Computed values

Au3InSb2 [I4/mmm], (110) slab, 8.4 Å slab / SOGGA / computed energy band gap: 0.00 eV
C14 YRu2, (10-10) slab, 13.5 Å slab / r2SCAN+SOC / computed energy band gap: 0.00 eV; vs expt.: bulk YRu2 (C14, P63/mmc): band gap 0 eV (a metal, no gap)
Y2O2Cl5 [Cmmm] / HSE06 hybrid DFT / computed energy band gap: 0.00 eV
Al2S3 [I41md] / PBE0 / computed energy band gap: 4.96 eV; vs expt.: Al2S3 (P61): band gap 4.1 eV